Calculated properties

hydroxylated bixbyite In₂O₃(111) with 3.4 bridging OH/nm², reaction O-GaCl2* + H2O → O-GaCl(OH)* + HCl (co-reactant's ligand exchange; following O-H* + GaCl3 → O-GaCl2* + HCl; the grafted Ga is bonded to one O and one OH of the surface), slab model with a 1.78 nm² lateral cell
functional: r2SCAN+rVV10
new Ga-O bond length in the product: 1.83 Å

otherwise uncovered (110) surface of InAs, reaction PH2* + H* → PH* + H2(g) (elimination from an adsorbed fragment; the group's H leaves with the other site's H, and its P atom bonds to that site) at two bonded surface atoms (In-PH2 and As-H), slab model with a 1.57 nm² lateral cell
functional: ωB97M-V//r2SCAN+rVV10
remark: not checked against measurements; the surface rearranged as it relaxed
energy change of reaction, final state = separated products: 0.94 eV
reaction energy ΔE before by-product desorption, products adsorbed: 0.83 eV
desorption energy of the volatile product: 0.11 eV